Q: What does LDA give for ordered BiSbS1.5Te0.5Se (#8) (remark: doubtful: the gap is so narrow that the bands may be inverted)?
A: The hole mass (harmonic mean over directions) is 0.374 m_e.

Task: estimate the RPBE result for the (10-10) face of ordered Ga0.5Al0.5 (#166) (5.0 Å thick layer) (remark: doubtful: it includes the strain energy of another functional's geometry).
Answer: surface energy 0.46 J/m2

Q: What does PET-MAD-S 1.6 (machine-learned potential) give for H4 Na2 Pd1 (#139)?
A: The formation energy is -0.29 eV/atom.

Q: What does LDA give for nickel(II) telluride (#166)?
A: The density of states within about 0.2 eV of the Fermi level is 0.645 states/eV per atom and the mean Fermi velocity is 5.210 10⁵ m/s.